Simulation summary

Mg2ScSn3 (space group Cmmm), (010) surface, 7.1 Å film by PBEsol → DOS within ~0.2 eV of EF 0.465 states/eV per atom
Ta5Pt (space group Cmmm), (100) surface, 10.0 Å film by PBEsol → DOS within ~0.2 eV of EF 1.020 states/eV per atom
NiAu2Zn, film with its surfaces parallel to the (110) planes, about 8 Å thick by HSE06 → DOS within ~0.2 eV of EF 0.315 states/eV per atom
BaAgSi (space group P63/mmc), (11-20)-oriented surface, 6.6 Å film by LDA → DOS within ~0.2 eV of EF 0.761 states/eV per atom
ZrSb (space group Cmcm), (010) surface, 15.6 Å film by r2SCAN → DOS within ~0.2 eV of EF 0.658 states/eV per atom
Y6GaSb2 (space group P-62m), (10-10)-oriented surface, 7.1 Å film by r2SCAN → DOS within ~0.2 eV of EF 1.069 states/eV per atom
WCoPt (space group Imm2), (110)-oriented surface, 10.9 Å film by mBEEF → DOS within ~0.2 eV of EF 0.840 states/eV per atom
Ta3WMo2 (space group P4/mmm), (110)-oriented surface, 4.5 Å film by GAM → DOS within ~0.2 eV of EF 1.319 states/eV per atom